crystal, symmetry, system, measured, method, remark, result
Cu, -, aluminum–vacancy pair moving on the copper sublattice, Cu (Fm-3m): activation energy of diffusion = 165 kJ/mol (for Al), r2SCAN, -, barrier to long-range migration in three dimensions 0.76 eV; maximum E_saddle among steps that move the dopant 0.67 eV; diffusion activation energy 1.85 eV; monovacancy formation energy 1.18 eV; dopant–vacancy binding energy (positive for a bound pair) 0.08 eV
InP, F-43m, "Cu migration by the interstitial mechanism, zinc-blende, charge +1", -, r2SCAN, -, barrier to long-range migration in three dimensions 0.75 eV
ZrO2, -, "Ti migration by the interstitial mechanism, monoclinic, charge +2", -, HSE06, "If the spin changes on the way, to 2 unpaired electrons, the barrier in HSE06 could be as low as 2.35 eV; this method missed its lab check", barrier height for migration in the [1 0 1] direction 2.52 eV
zinc-blende BN, -, "Hf_i diffusion, q=+2", -, HSE06, this method missed its lab check, E_mig for diffusion in three dimensions 3.95 eV
polar orthorhombic HfO2, -, "K_i diffusion, q=+1", -, HSE06, this method missed its lab check, barrier height for migration in the [1 0 0] direction 1.61 eV
HfSiO4, -, "Cu migration by the interstitial mechanism, zircon-type, charge +1", -, r2SCAN, this method missed its lab check, barrier height for migration in the [0 0 1] direction 0.04 eV
HfZrO4, Pc, "Ti migration by the interstitial mechanism, ordered ferroelectric, charge +4", -, r2SCAN, "The lowest form's or the saddle's largest moves, in the smaller cell and then in HSE06, add up to over 0.8 Å, so HSE06's value is less sure", ΔEm ([1 0 0] direction) 2.68 eV; upper-bound estimate of the (0 1 0) in-plane migration energy barrier 3.18 eV; upper bound to the energy barrier for migration in three dimensions 3.22 eV
rhombohedral LaAlO3, -, "H_i diffusion, q=+1", -, HSE06, this method missed its lab check, E_mig for diffusion in three dimensions 0.21 eV
wurtzite BeO, -, "Cl_i diffusion, q=-1", -, RPA+ on HSE06's orbitals, this method missed its lab check, E_mig for diffusion in three dimensions 2.06 eV
GaN, -, "Be_i diffusion, q=+2", -, HSE06, -, barrier to migration along the (0 0 1) plane 0.82 eV
Y2O3, Ia-3, "Li migration by the interstitial mechanism, bixbyite, charge +1", -, HSE06, -, barrier to long-range migration in three dimensions 0.87 eV
diamond-cubic C, -, "O_i diffusion, q=0", -, HSE06, -, barrier to long-range migration in three dimensions 3.14 eV
ZnTe, -, "Be_i diffusion, q=+2", -, RPA+ on HSE06's orbitals, this method missed its lab check, E_mig for diffusion in three dimensions 0.86 eV
Cd4Te3Se, No. 215, "cadmium vacancy hopping, ion charge: 2, path: the easiest", -, r²SCAN+rVV10 on a learned potential's paths, -, migration barrier 0.86 eV
orthorhombic Si2N2O, -, "Cl_i diffusion, q=-1", -, RPA+ on r²SCAN's orbitals, this method missed its lab check, barrier height for migration in the [0 0 1] direction 0.62 eV
TiO2, P42/mnm, "Ga migration by the vacancy mechanism, rutile, on Ti's site, paired with a vacancy of Ti, charge -5", -, HSE06, "The guest and the vacancy have formal charges of one sign, so they may repel, and be kept together only by the definition", barrier to migration along the (0 0 1) plane 1.43 eV; maximum E_saddle among steps that move the dopant 1.43 eV